* pristine RuO2(110), ordered monolayer of the phosphonic acid C12H27O3P (R-PO(OH)2 → RPO3H* + H*, R = dodecyl, H* on a surface anion), 2-molecule cell, 3.4 molecules/nm²: r2SCAN+rVV10 on rev-vdW-DF2 geometries (remark: not checked against measurements; r2SCAN+rVV10's magnetism here may be an artefact) substrate workfunction (WF) before SAM deposition 5.61 eV
* pristine Ir(111), ordered monolayer of the phosphonic acid C18H39O3P (R-PO(OH)2 → RPO3H* + ½ H2, R = octadecyl), 2-molecule cell, 4.49 molecules/nm²: rev-vdW-DF2 (remark: not checked against measurements) substrate workfunction (WF) before SAM deposition 5.79 eV
* bare Ag(111), ordered monolayer of the alcohol C12H26O (R-OH → RO* + ½ H2, R = dodecyl), 5.56 molecules per nm², 2 per cell: optB88-vdW on rev-vdW-DF2 geometries (remark: not checked against measurements; noisy by about 0.05 eV) substrate workfunction (WF) before SAM deposition 4.79 eV
* pristine NiAl(110), ordered monolayer of the phosphonic acid C12H24F3O3P (R-PO(OH)2 → RPO3H* + ½ H2, R = 12,12,12-trifluorododecyl), 2-molecule cell, 3.46 molecules/nm²: optB88-vdW on rev-vdW-DF2 geometries (remark: not checked against measurements; noisy by about 0.05 eV) substrate workfunction (WF) before SAM deposition 4.90 eV